Calculated properties

polar Pca2₁ ZrO₂ containing Gd on 12.5% of cation sites together with compensating O-site vacancies on 3.12% of O sites, coherent with the (111) plane of the polar phase at +2% biaxial strain, in its own most stable orientation, one SQS supercell (Zr₂₈Gd₄O₆₂) by r2SCAN+rVV10 (remark: the best-oriented polar phase is strongly distorted) -> mean q_B(Gd) 2.22 e, mean q_B(Zr) 2.68 e, mean q_B(O) -1.35 e